Computed values

- NiRhZn2 (Fm-3m): DFT (r2SCAN) density 9.72 g/cm³, energy above competing phases -8 meV/atom, cohesive energy 3.63 eV/atom, states at Fermi level 0.37 per eV per atom
- LaYCF (P-3m1): DFT (r2SCAN) density 5.74 g/cm³, energy above competing phases 39 meV/atom, cohesive energy 5.87 eV/atom, states at Fermi level 0.39 per eV per atom
- KLiZn2Bi2 (P-3m1): DFT (r2SCAN) density 6.12 g/cm³, energy above competing phases 7 meV/atom, cohesive energy 1.99 eV/atom, states at Fermi level 0.06 per eV per atom
- HgCl2 (Pnma): DFT (r2SCAN) density 5.34 g/cm³, energy above competing phases -91 meV/atom, cohesive energy 1.81 eV/atom [experimental value: density 5.44 g/cm³, cohesive energy 529 kJ/mol (298 K)]
- KAlHF3 (Cm): r2SCAN+rVV10 density 2.59 g/cm³, energy above competing phases 26 meV/atom, cohesive energy 4.42 eV/atom
- NiSi3P4 (I-42m): DFT (r2SCAN) density 3.20 g/cm³, energy above competing phases -14 meV/atom, cohesive energy 4.32 eV/atom
- CaAgSn (Pnma): DFT (r2SCAN) density 6.00 g/cm³, energy above competing phases 24 meV/atom, cohesive energy 3.28 eV/atom, states at Fermi level 0.42 per eV per atom
- Tl6Si2O7 (R-3): DFT (r2SCAN) density 6.71 g/cm³, energy above competing phases 55 meV/atom, cohesive energy 4.44 eV/atom
- hexagonal LiI: DFT (r2SCAN) density 3.37 g/cm³, energy above competing phases -951 meV/atom, cohesive energy 2.81 eV/atom [experimental value: LiI (Fm-3m): density 4.061 g/cm³ (single crystal, 298 K), cohesive energy 529 kJ/mol (heats of formation)]
- Cd2Pt3O8 (P63mc): DFT (r2SCAN) density 9.32 g/cm³, energy above competing phases 64 meV/atom, cohesive energy 4.05 eV/atom
- ReRhPt (Pnma): DFT (r2SCAN) density 18.69 g/cm³, energy above competing phases -3 meV/atom, cohesive energy 6.34 eV/atom, states at Fermi level 0.63 per eV per atom
- OsRhIr2Al4 (P4/mmm): DFT (PBE) density 11.94 g/cm³, energy above competing phases -25 meV/atom, cohesive energy 6.19 eV/atom, states at Fermi level 0.19 per eV per atom
- Ba4Sb2O (I4mm): DFT (r2SCAN) density 5.23 g/cm³, energy above competing phases -60 meV/atom, cohesive energy 4.09 eV/atom
- Cs2CaSnO4 (Cmc21): DFT (r2SCAN) density 4.28 g/cm³, cohesive energy 4.27 eV/atom
- TaNbC2 (R-3m): DFT (r2SCAN) density 11.06 g/cm³, energy above competing phases 18 meV/atom, cohesive energy 8.07 eV/atom, states at Fermi level 0.33 per eV per atom
- C15 HfZn2 (Fd-3m): DFT (PBEsol) density 10.86 g/cm³, states at Fermi level 0.84 per eV per atom
- URh2B2C (I4/mmm): DFT (r2SCAN) density 10.73 g/cm³, energy above competing phases -21 meV/atom, cohesive energy 6.62 eV/atom, states at Fermi level 0.27 per eV per atom
- Cs2Cu3Se3 (Cm): r2SCAN+rVV10 density 5.56 g/cm³, energy above competing phases 47 meV/atom, cohesive energy 3.44 eV/atom, states at Fermi level 0.42 per eV per atom
- CuCd (Pm-3m): DFT (r2SCAN) density 9.32 g/cm³, energy above competing phases 67 meV/atom, cohesive energy 2.43 eV/atom, states at Fermi level 0.25 per eV per atom
- Na3SbF2 (P-3m1): DFT (r2SCAN) density 3.78 g/cm³, energy above competing phases 76 meV/atom, cohesive energy 3.30 eV/atom, states at Fermi level 0.07 per eV per atom
- Zr7Sn (P4/mmm): DFT (LDA) density 7.36 g/cm³, states at Fermi level 1.04 per eV per atom
- mullite-type Bi2Al4O9: DFT (r2SCAN) density 6.21 g/cm³, energy above competing phases -28 meV/atom, cohesive energy 5.63 eV/atom [experimental value: density 6.12 g/cm³]
- Sr3O(O2)2 (I4/mmm): DFT (r2SCAN) density 4.72 g/cm³, energy above competing phases 49 meV/atom
- CaZr2N3 (P-3m1): DFT (r2SCAN) density 5.72 g/cm³, energy above competing phases -12 meV/atom, states at Fermi level 0.19 per eV per atom
- antiperovskite Mn3PtN (Pm-3m): DFT (r2SCAN) density 9.77 g/cm³, energy above competing phases -47 meV/atom, cohesive energy 4.69 eV/atom, states at Fermi level 0.35 per eV per atom
- Hf2PbS (P-6m2): DFT (r2SCAN) density 12.25 g/cm³, energy above competing phases 91 meV/atom, cohesive energy 5.45 eV/atom, states at Fermi level 0.36 per eV per atom
- BaAg5 (P6/mmm): DFT (r2SCAN) density 8.25 g/cm³, energy above competing phases -10 meV/atom, cohesive energy 2.89 eV/atom, states at Fermi level 0.55 per eV per atom
- BaPbLaF7 (Imm2): DFT (r2SCAN) density 6.40 g/cm³, energy above competing phases 42 meV/atom, cohesive energy 5.29 eV/atom
- MgHgCd (P4mm): DFT (r2SCAN) density 8.84 g/cm³, energy above competing phases 40 meV/atom, cohesive energy 1.19 eV/atom, states at Fermi level 0.31 per eV per atom
- La2CdSnO6 (P21/c): DFT (r2SCAN) density 7.08 g/cm³, energy above competing phases 9 meV/atom, cohesive energy 5.63 eV/atom
- NbRh3 (Pm-3m): DFT (r2SCAN) density 11.54 g/cm³, energy above competing phases 7 meV/atom, cohesive energy 6.26 eV/atom, states at Fermi level 0.50 per eV per atom
- Lu3BC3 (Cmcm): r2SCAN+rVV10 density 9.92 g/cm³, energy above competing phases -40 meV/atom, cohesive energy 6.84 eV/atom, states at Fermi level 0.11 per eV per atom